Calculated properties

clean Re(0001) surface, recoil ejection of Re from the surface, outward impulse perpendicular to the surface on the uppermost Re atom with 9 Re–Re bonds to the slab, recoil energy 11.34 eV, 0 K cell of area 0.79 nm², single simulation by r²SCAN molecular dynamics => kinetic energy of Re along the surface normal at t = 167.72 fs 1.18 eV, kinetic energy of Re along the surface normal at t = 215.72 fs 0.79 eV, kinetic energy of Re along the surface normal at t = 275.72 fs 0.60 eV
sapphire (alumina), substitutional Ag impurity at the Al site, charge state -2, off-center Ag, free-carrier scattering neglected, defect concentration 1×10²⁰ cm⁻³, directionally averaged by PBEsol (partly with r²SCAN force constants) + T-matrix and Boltzmann transport (remark: the same calculation in r2SCAN missed its lab check on dopants that give free carriers; the defect's scattering is probably a little low; may not be converged in the phonon mesh) => lattice thermal conductivity reduction at 300 K 34 %, Δ(1/κ) at 300 K 14 m K/kW
a-TiO2 (4.1 OH/nm²), reaction O-H* + Mo(MeCp)(CO)2(NO) → O-Mo(CO)2(NO)* + MeCpH (Mo(MeCp)(CO)2(NO) = dicarbonyl(methylcyclopentadienyl)(nitrosyl)molybdenum), surface cell area 1.46 nm², p = 10 Pa by transition-state theory on optB88-vdW//r²SCAN+rVV10 (remark: r2SCAN+rVV10 missed its lab check on sticking probabilities; one patch of a glass that a learned potential made) => Arrhenius activation energy of the reaction from the adsorbed state at 250 °C 0.89 eV, log10 of the first-order rate constant for reaction of the adsorbed species, in s⁻¹, at 250 °C 4.2, log10(k_−1/s⁻¹) for the reverse step at 250 °C 7.8, log10 of the reaction probability at 250 °C -5.3
low-density non-crystalline InGaZnO4 (mass density 5.24 g/cm³), O atom (bonded to 1 In and 2 Ga; 2.94 Å from the defect) at interstitial H (charge -1; as a hydroxyl; nearest metals Ga at 2.4 Å, Zn at 2.5 Å, Ga at 2.6 Å, Zn at 2.6 Å and Zn at 3.0 Å) by HSE06 on r²SCAN geometries (remark: such values missed their lab check; a learned potential made the glass; metals trap two of the electrons, and in HSE06 such forms are almost never as stable as charge +1; includes a lasting rearrangement of the glass) => electric quadrupole coupling constant C_Q of the O-17 nucleus 5.06 MHz
wurtzite gallium nitride (P63mc), substitutional Fe impurity at the Ga site, charge -1, spin 2, about Cs symmetry, nucleus: Ga with 4 N at 1.91 to 1.97 Å, 3.18 Å from the atom with the most spin, mean of 2 alike by DD-PBE0 on HSE06 geometries => nuclear quadrupole coupling constant (NQCC) of gallium-69 -13.5 MHz, Voronoi atomic spin population ρ 0.004 electrons
gaseous HfF(NH3)⁺, singlet, cation of: amminefluorohafnium by ωB97X-D3(BJ) => energy of zero-point vibrations 1.081 eV, ω_min (harmonic) 76 cm⁻¹, highest harmonic frequency 3521 cm⁻¹
initially bare TiN(100), after adsorbing 11.2 Cl per nm², reaction 1/2 Cl2(g) → Cl(surface), 0.71 nm² cell by rev-vdW-DF2//r²SCAN+rVV10 (remark: not checked against measurements; a rebuilt layer, which a real surface needn't reach) => mean reaction energy between zero coverage and this coverage -1.79 eV, mean energy change of the reaction on going from 8.4 nm⁻² to this coverage -1.00 eV
SiHCl* → SiCl* + H* on Ru(0001) by harmonic transition-state theory on r²SCAN+rVV10//rev-vdW-DF2 (remark: the same calculation in rev-vdW-DF2 missed its lab check on barriers) => log10(k_rev/s⁻¹) at 300 °C, per site at unit coverages 10.1